DFT results

compound; system; theory; remark; E_B(V 2p3/2) (adsorbate-free surface E_vac = 0, calibrated to one experimental line) [eV]
SiO₂(101) (α-cristobalite, single SiOH: 4.9 nm⁻²); "V atom (in C3H8O3V; bonded to 3 O, and to O of the surface) of the adsorbed product of the step O-VO(OiPr)2* + H2O → O-VO(OH)(OiPr)* + iPrOH (earlier: VO(OiPr)3 binds at O-H and loses OiPr as iPrOH), adsorbed at an areal density of 0.61/nm²"; PBEsol ΔSCF on r2SCAN+rVV10 geometries; "its lab check passed, but had no case like this; its calibration, in a metal, may not carry over; the product may have lower forms; less sure, as electrons probably drifted into a level that the hole pulls down; less sure for a transition metal in a compound"; 522.65